DFT results

[rVV10] Sn4S7Te (space group P3m1) (remark: doubtful: the cells may differ in a second way, such as a distortion that only some of them made, so their differences needn't come from the stated change): mean density of states in a window of roughly ±0.4 eV centred on E_F = 0.394 states/eV per atom
[HSE06+D3(BJ)] trigonal GeSn3S6Te2 (space group P3m1): mean density of states in a window of roughly ±0.4 eV centred on E_F = 0.170 states/eV per atom
[DFT-PBEsol] Ta2Pd2GeSi (space group Pmc21): mean density of states in a window of roughly ±0.4 eV centred on E_F = 0.525 states/eV per atom, G_VRH = 77.71 GPa, polycrystalline Young's modulus (Hill) = 207.8 GPa, ν_H = 0.337, longitudinal acoustic velocity (polycrystalline average) = 5.057 km s⁻¹, polycrystalline shear wave velocity = 2.507 km s⁻¹
[DFT-HSE06] tetragonal Sc4WMn5 (space group P4/mmm), AFM, alternating (100) planes: mean density of states in a window of roughly ±0.4 eV centred on E_F = 0.423 states/eV per atom, largest atomic spin magnetic moment = 3.967 μB
[MGGAC] VCoGe (space group Pnma), -2.4% biaxial strain in the (001) plane (remark: doubtful: the average over energy may be far from the value at the Fermi level itself, and can even change the other way): mean density of states in a window of roughly ±0.4 eV centred on E_F = 0.727 states/eV per atom
[BLYP] orthorhombic Sc6CrIr5 (space group Immm): mean density of states in a window of roughly ±0.4 eV centred on E_F = 0.526 states/eV per atom, spin polarization around the Fermi energy = -19.94 %, largest atomic spin magnetic moment = 3.108 μB
[DFT-HSE06] rhombohedral Pb4P5N3 (space group R3): mean density of states in a window of roughly ±0.4 eV centred on E_F = 0.285 states/eV per atom
[DFT-r2SCAN] monoclinic Pt7NiGe4 (space group C2/m), with the lattice vectors of Co7NiGe4: mean density of states in a window of roughly ±0.4 eV centred on E_F = 0.416 states/eV per atom
[DFT-PBEsol] orthorhombic La3CeCu2O8 (space group Amm2), under 2 GPa (remark: doubtful: the average over energy may be far from the value at the Fermi level itself, and can even change the other way): mean density of states in a window of roughly ±0.4 eV centred on E_F = 0.799 states/eV per atom
[r²SCAN+rVV10] orthorhombic TaRh (space group Pmma): mean density of states in a window of roughly ±0.4 eV centred on E_F = 0.775 states/eV per atom
[DFT-PBEsol] monoclinic La5Sn2O12 (space group C2/m): mean density of states in a window of roughly ±0.4 eV centred on E_F = 0.837 states/eV per atom
[DFT-r2SCAN] orthorhombic Pd4Cu3Ga (space group Cmmm), ordered Cmmm structure with 33% unlike-atom pairs: mean density of states in a window of roughly ±0.4 eV centred on E_F = 0.242 states/eV per atom
[BEEF-vdW] rhombohedral MgMnRu2 (space group R-3m), (0001) biaxial strain, ε = -1.5%: mean density of states in a window of roughly ±0.4 eV centred on E_F = 1.050 states/eV per atom, largest atomic spin magnetic moment = 2.374 μB
[DFT-PBEsol] tetragonal Ti2Ru4Ni2Al3Si (space group I4mm), (001) biaxial strain, ε = -3%: mean density of states in a window of roughly ±0.4 eV centred on E_F = 0.490 states/eV per atom, E(ε) − E(0) = 33.18 meV atom⁻¹, mean in-plane normal stress in the tension-positive convention = -13.73 GPa
[DFT-r2SCAN] tetragonal LaNi2N4 (space group I41/a): mean density of states in a window of roughly ±0.4 eV centred on E_F = 0.902 states/eV per atom, G_VRH = 23.89 GPa, polycrystalline Young's modulus (Hill) = 67.78 GPa, C11 = 163.6 GPa, C12 = 85.29 GPa, C13 = 135.4 GPa
[DFT-r2SCAN] monoclinic CuV3O8 (space group C2/m), (010) biaxial strain, ε = +1% (remark: doubtful): mean density of states in a window of roughly ±0.4 eV centred on E_F = 0.233 states/eV per atom, E(ε) − E(0) = 15.86 meV atom⁻¹
[DFT-r2SCAN] tetragonal Mn2CrGa3 (space group P4/mmm) (remark: not the ground state): mean density of states in a window of roughly ±0.4 eV centred on E_F = 0.499 states/eV per atom, spin polarization around the Fermi energy = 7.96 %, largest atomic spin magnetic moment = 3.536 μB
[DFT-r2SCAN] rhombohedral Pb3Si13 (space group R3m), ε_[0001] = +3%, uniaxial: mean density of states in a window of roughly ±0.4 eV centred on E_F = 0.162 states/eV per atom, E(ε) − E(0) = 8.648 meV atom⁻¹, stress along the uniaxial loading direction (positive for tension) = 3.793 GPa
[r²SCAN+rVV10] Hf4TiSe5Te5 (space group P3m1), -1.5% uniaxial strain along [1-100]: mean density of states in a window of roughly ±0.4 eV centred on E_F = 0.262 states/eV per atom, E(ε) − E(0) = 1.601 meV atom⁻¹, stress along the uniaxial loading direction (positive for tension) = -1.292 GPa
[MGGAC] DyPtSb (space group I-4m2), at 3 GPa: mean density of states in a window of roughly ±0.4 eV centred on E_F = 1.110 states/eV per atom, largest atomic spin magnetic moment = 4.661 μB
[DFT-r2SCAN] trigonal SnGe8C7 (space group P3m1): mean density of states in a window of roughly ±0.4 eV centred on E_F = 0.192 states/eV per atom
[SCAN+rVV10] hexagonal Sc3YN2 (space group P63/mmc): mean density of states in a window of roughly ±0.4 eV centred on E_F = 0.721 states/eV per atom
[BEEF-vdW] La6Co2Pd (space group P-31m), P-31m order with 67% unlike pairs: mean density of states in a window of roughly ±0.4 eV centred on E_F = 1.214 states/eV per atom
[optB88-vdW] orthorhombic Ni6Pd2Sn3Sb (space group Pmm2): mean density of states in a window of roughly ±0.4 eV centred on E_F = 0.658 states/eV per atom